{"compound": "CdSiAsP", "space_group": "Cc, No. 9", "method": "DFT-r2SCAN", "per-atom electron population of the occupied Cd(4d) states": 10, "VBM-referenced center of mass of the occupied Cd 4d partial DOS [eV]": -8.43, "per-atom electron population of the occupied Si(3p) states": 2.4, "per-atom electron population of the occupied As(4s) states": 1.6, "VBM-referenced center of mass of the occupied As 4s partial DOS [eV]": -10.75, "per-atom electron population of the occupied As(4p) states": 4.0}
{"compound": "dicalcium cuprate", "space_group": "Immm, No. 71", "method": "DFT-r2SCAN", "average net Bader charge per Ca atom [e]": 1.55, "average net Bader charge per Cu atom [e]": 0.96, "average net Bader charge per O atom [e]": -1.36}
{"compound": "Sn2AlY", "space_group": "P4/mmm, No. 123", "method": "DFT-r2SCAN", "interband ε2 at 0.5 eV": 99, "interband ε2 at 0.75 eV": 72, "interband ε2 at 1 eV": 43, "interband ε2 at 1.25 eV": 32, "interband ε2 at 1.5 eV": 30, "interband ε2 at 2 eV": 21}
{"compound": "Ti4Mn3Rh", "space_group": "Pmmm", "method": "DFT-r2SCAN", "per-atom electron population of the occupied Ti(3d) states": 2.9, "Ti 3d-band center vs. EF (occupied states) [eV]": -1.92, "per-atom electron population of the occupied Mn(3d) states": 6.0, "Mn 3d-band center vs. EF (occupied states) [eV]": -1.68, "per-atom electron population of the occupied Rh(4d) states": 8.3, "Rh 4d-band center vs. EF (occupied states) [eV]": -3.58}
{"compound": "RbCeIn2I6", "space_group": "R3", "method": "r²SCAN+U shifted to the HSE06 gap", "ordinary index no at 589 nm (E ⊥ c)": 2.02, "c-axis refractive index at 589 nm": 1.99}
{"compound": "Ga4Pd3Ba2Ge", "space_group": "P-4m2, No. 115", "method": "DFT-r2SCAN", "volume-normalized absorption cross section of a small nanosphere in water (400–700 nm) [μm²/μm³]": 25, "volume-normalized absorption cross section of a small nanosphere in water (700–1350 nm) [μm²/μm³]": 4.4}
{"compound": "Y3C", "space_group": "R-3m", "method": "DFT-r2SCAN", "V/N [Å³ per atom]": 26.1}
{"compound": "In4Pd2CaSr", "space_group": "Amm2, No. 38", "method": "DFT-r2SCAN", "stiffness coefficient c11 [GPa]": 92.1, "stiffness coefficient c12 [GPa]": 60.0, "stiffness coefficient c13 [GPa]": 36.8, "stiffness coefficient c22 [GPa]": 106, "stiffness coefficient c23 [GPa]": 42.1, "stiffness coefficient c33 [GPa]": 77.3}
{"compound": "Ti2FeNiBi2", "space_group": "I-42d", "method": "DFT-r2SCAN", "enthalpy of formation [eV atom⁻¹]": -0.21}
{"compound": "NiCoV2Nb2", "space_group": "Amm2, No. 38", "method": "DFT-r2SCAN", "G [GPa]": 76.3, "Young's modulus (Y) [GPa]": 203, "lateral contraction ratio ν": 0.33, "crystal density [g/cc]": 8.10, "bulk modulus −V(∂P/∂V) [GPa]": 195, "universal anisotropy index A^U": 0.04}
{"compound": "C14H15ClN4O", "space_group": "P-1, No. 2", "method": "DFT-r2SCAN", "r²SCAN bandgap excluding SOC [eV]": 3.23}
{"compound": "CoFrBr3", "space_group": "P6_3/mmc, No. 194", "method": "r²SCAN+U+rVV10 shifted to the HSE06 gap", "ordinary index no at 589 nm (E ⊥ c)": 1.90, "c-axis refractive index at 589 nm": 1.93}